GaAlAs2 (P3m1)
functional: PBEsol
computed lowest direct bandgap: 0.700 eV

AgCu (P4/mmm)
functional: PBEsol
C13: 122.8 GPa
C33: 155.9 GPa
C44: 67.61 GPa
ν_VRH: 0.358
polycrystalline longitudinal elastic wave velocity vl: 4.391 km s⁻¹
transverse wave speed cT in a polycrystalline solid: 2.066 km s⁻¹

Pb2ZnSnS4 (R-3m)
functional: PET-OMAD-S (machine-learned potential)
lowest optical phonon frequency at Γ (imaginary shown as negative): 36.47 cm^-1

Mg3Hg4Se7 (R3m), R3m-type order, 14% pairs of dissimilar atoms
functional: PBEsol
volume: 27.7 Å^3/atom

roquesite (CuInS2), under uniaxial strain of +3% in the [100] direction
functional: HSE06
computed lowest direct bandgap: 1.160 eV
experimental value: unstrained CuInS2 (chalcopyrite, I-42d): band gap = 1.5 eV

VInO3 (P63/mmc)
functional: LDA
total magnetic moment per atom: 0.40 Bohr magnetons per atom

La2Ir3NiP4 (P-4m2), sheared by +1.2% between the [110] and [001] axes
functional: SCAN+rVV10
remark: doubtful: the cell may not be fully relaxed
electronic density of states near the Fermi level (within about 0.2 eV): 0.558 states/eV per atom

KLuO2 (P6_3/mmc), P = 5 GPa
functional: PBEsol
volume: 14.2 Å^3/atom

Ti3Cr2 (R-3m)
functional: MACE-MPA-0 (machine-learned potential)
compression modulus: 132 GPa

Nb2MoVS8 (Pmm2)
functional: r2SCAN+D3(BJ)
E_form: -1.18 eV per atom

KAgCl3 (R-3c), under biaxial strain of -1.6% in the (0001) plane
functional: PET-OMat-S (machine-learned potential)
volume: 26.2 Å^3/atom

Zr3Sn (Cmcm), in the unit cell of Ti3Sn
functional: r2SCAN
electronic density of states near the Fermi level (within about 0.2 eV): 0.573 states/eV per atom

TiRuAl2 (F-43m)
functional: PBEsol
volume: 14.1 Å^3/atom

Ir2AgCu4 (R3m)
functional: PBEsol
computed Eg: 0.00 eV

La3Ni2Sn7 (Cmmm), [010] axis strained by -2.4%, remaining dimensions unchanged
functional: SevenNet-0 (machine-learned potential)
elastic strain energy: 4.516 meV atom⁻¹
uniaxial stress σ (positive in tension): -2.470 GPa

Mn2CoGe (F-43m), P = 16 GPa
functional: HSE06
remark: doubtful: the run may have ended in a false, metastable or unconverged electronic or spin state
volume: 12.3 Å^3/atom

Pb4ZnS3Se2 (I4mm)
functional: HSE06
computed lowest direct bandgap: 1.514 eV

BaCa2NP (P4/mmm), in the unit cell of SrCa2NP
functional: r2SCAN
average nearest-neighbor distance ⟨dNN⟩: 2.595 angstrom
avg. NN distance at the Ba site (2 neighbors): 2.519 angstrom

Ba3NbFe2S9 (P-3m1)
functional: r2SCAN
length of lattice vector a: 6.783 angstrom
lattice constant c: 8.373 angstrom
D_calc: 4.505 g/cc
average nearest-neighbor distance ⟨dNN⟩: 2.597 angstrom
minimum distance from Fe to its nearest neighbors: 2.354 angstrom
longest Fe–neighbour distance in the first coordination sphere: 2.430 angstrom

TiZr3SSe7 (P3m1)
functional: HISS
computed lowest direct bandgap: 1.313 eV

Cu4In4Se7S (Imm2), under uniaxial strain of -1.2% in the [010] direction
functional: HSE06
computed lowest direct bandgap: 0.762 eV

C8H9FN2O3 (P-1)
functional: r2SCAN+D4
volume: 8.8 Å^3/atom

LaAgO3 (Ama2)
functional: WC
computed lowest direct bandgap: 1.313 eV

C18H10Cl2N2O4 (P2_1/c), P = 4.5 GPa
functional: rVV10
remark: without LO-TO splitting
highest optical phonon frequency at Γ: 3214 cm^-1